Simulation summary

compound	space group	case	functional	remark	result
NiAl	Pm-3m	in biaxial tension in (111), equal strains in the plane, free along its normal	r2SCAN	past the first instability in r2SCAN	mean in-plane Cauchy stress at a biaxial strain of 10% 25.8 GPa; mean in-plane Cauchy stress at a biaxial strain of 12% 28.1 GPa; mean in-plane Cauchy stress at a biaxial strain of 14% 29.7 GPa; mean in-plane Cauchy stress at a biaxial strain of 16% 30.7 GPa; mean in-plane Cauchy stress at a biaxial strain of 18% 31.1 GPa; mean in-plane Cauchy stress at a biaxial strain of 20% 31.1 GPa
hexagonal SiC	P6<sub>3</sub>mc	4H, equibiaxial tensile strain in the (0001) plane, out-of-plane stress relaxed	PBEsol	-	mean in-plane Cauchy stress at a biaxial strain of 24% 46.5 GPa; mean in-plane Cauchy stress at a biaxial strain of 26% 45.4 GPa
orthorhombic NiSi	Pnma	structure type MnP, b < a < c, biaxial tension with ε<sub>xx</sub> = ε<sub>yy</sub> and σ<sub>zz</sub> = 0, z ⊥ (001)	r2SCAN	not well converged with the k-mesh, so an early peak may not be real	mean in-plane Cauchy stress at a biaxial strain of 14% 12.7 GPa
cubic InP	F-43m	(110) biaxial tension, equal in-plane strains, zero out-of-plane normal stress	RPBE	-	mean in-plane Cauchy stress at a biaxial strain of 0.8% 0.88 GPa; mean in-plane Cauchy stress at a biaxial strain of 2% 2.14 GPa; mean in-plane Cauchy stress at a biaxial strain of 4% 4.04 GPa; mean in-plane Cauchy stress at a biaxial strain of 6% 5.63 GPa; mean in-plane Cauchy stress at a biaxial strain of 8% 6.90 GPa; mean in-plane Cauchy stress at a biaxial strain of 10% 7.85 GPa
WSi2	I4/mmm	C11b structure, in biaxial tension in (110), equal strains in the plane, free along its normal	PBEsol	-	mean in-plane Cauchy stress at a biaxial strain of 0.8% 4.59 GPa; mean in-plane Cauchy stress at a biaxial strain of 2% 10.7 GPa; mean in-plane Cauchy stress at a biaxial strain of 4% 18.9 GPa; mean in-plane Cauchy stress at a biaxial strain of 6% 25.2 GPa; mean in-plane Cauchy stress at a biaxial strain of 8% 29.9 GPa
cubic Ta	Im-3m	(111) biaxial tension, equal in-plane strains, zero out-of-plane normal stress	RPBE	past the first instability in r2SCAN	mean in-plane Cauchy stress at a biaxial strain of 20% 31.2 GPa; mean in-plane Cauchy stress at a biaxial strain of 22% 31.9 GPa; mean in-plane Cauchy stress at a biaxial strain of 24% 32.2 GPa; mean in-plane Cauchy stress at a biaxial strain of 26% 32.2 GPa; mean in-plane Cauchy stress at a biaxial strain of 28% 31.9 GPa; mean in-plane Cauchy stress at a biaxial strain of 30% 31.3 GPa
rhombohedral LiNbO<sub>3</sub>	R3c	LiNbO<sub>3</sub> prototype, isotropic in-plane tensile strain in (10-10), out-of-plane dimension relaxed	PBEsol	-	mean in-plane Cauchy stress at a biaxial strain of 0.8% 1.87 GPa; mean in-plane Cauchy stress at a biaxial strain of 2% 4.47 GPa; mean in-plane Cauchy stress at a biaxial strain of 4% 8.01 GPa; mean in-plane Cauchy stress at a biaxial strain of 5% 9.17 GPa; mean in-plane Cauchy stress at a biaxial strain of 6% 9.85 GPa; mean in-plane Cauchy stress at a biaxial strain of 7.2% 10.0 GPa
hexagonal GaN	P6<sub>3</sub>mc	wurtzite-type, equal biaxial tensile strain parallel to (11-20), out-of-plane lattice parameter optimized	r2SCAN	past the first instability in r2SCAN	mean in-plane Cauchy stress at a biaxial strain of 14% 34.5 GPa; mean in-plane Cauchy stress at a biaxial strain of 16% 34.7 GPa; mean in-plane Cauchy stress at a biaxial strain of 18% 33.9 GPa
cubic Cu	Fm-3m	(111) biaxial tension, equal in-plane strains, zero out-of-plane normal stress	PBEsol	past the first instability in r2SCAN	mean in-plane Cauchy stress at a biaxial strain of 12% 16.5 GPa; mean in-plane Cauchy stress at a biaxial strain of 14% 16.6 GPa; mean in-plane Cauchy stress at a biaxial strain of 16% 16.4 GPa; mean in-plane Cauchy stress at a biaxial strain of 18% 15.8 GPa
cubic Si	Fd-3m	(111) biaxial tension, equal in-plane strains, zero out-of-plane normal stress	PBEsol	-	mean in-plane Cauchy stress at a biaxial strain of 24% 17.4 GPa
W	Im-3m	in biaxial tension in (110), equal strains in the plane, free along its normal	RPBE	-	mean in-plane Cauchy stress at a biaxial strain of 0.8% 4.03 GPa; mean in-plane Cauchy stress at a biaxial strain of 2% 9.41 GPa; mean in-plane Cauchy stress at a biaxial strain of 4% 16.7 GPa; mean in-plane Cauchy stress at a biaxial strain of 6% 22.2 GPa; mean in-plane Cauchy stress at a biaxial strain of 8% 25.8 GPa
AlN	P63mc	wurtzite structure, in biaxial tension in (11-20), equal strains in the plane, free along its normal	r2SCAN	-	mean in-plane Cauchy stress at a biaxial strain of 12% 38.9 GPa; mean in-plane Cauchy stress at a biaxial strain of 14% 41.4 GPa; mean in-plane Cauchy stress at a biaxial strain of 16% 42.4 GPa; mean in-plane Cauchy stress at a biaxial strain of 18% 42.3 GPa; mean in-plane Cauchy stress at a biaxial strain of 20% 21.4 GPa
hexagonal Ru	P6<sub>3</sub>/mmc	(10-10) biaxial tension, equal in-plane strains, zero out-of-plane normal stress	PBEsol	past the first instability in r2SCAN	mean in-plane Cauchy stress at a biaxial strain of 15% 44.7 GPa; mean in-plane Cauchy stress at a biaxial strain of 16% 42.6 GPa
cubic C	Fd-3m	(100) biaxial tension, equal in-plane strains, zero out-of-plane normal stress	RPBE	-	mean in-plane Cauchy stress at a biaxial strain of 24% 105.8 GPa; mean in-plane Cauchy stress at a biaxial strain of 26% 105.8 GPa; mean in-plane Cauchy stress at a biaxial strain of 28% 105.2 GPa; mean in-plane Cauchy stress at a biaxial strain of 30% 103.9 GPa; mean in-plane Cauchy stress at a biaxial strain of 32% 102.3 GPa
trigonal SiO<sub>2</sub>	P3<sub>1</sub>21	α-quartz form, balanced biaxial tensile strain parallel to (0001), with Poisson relaxation along the normal	PBEsol	-	mean in-plane Cauchy stress at a biaxial strain of 0.8% 0.62 GPa; mean in-plane Cauchy stress at a biaxial strain of 2% 1.43 GPa; mean in-plane Cauchy stress at a biaxial strain of 4% 2.60 GPa; mean in-plane Cauchy stress at a biaxial strain of 6% 4.50 GPa; mean in-plane Cauchy stress at a biaxial strain of 6.5% 5.17 GPa; mean in-plane Cauchy stress at a biaxial strain of 7% 5.89 GPa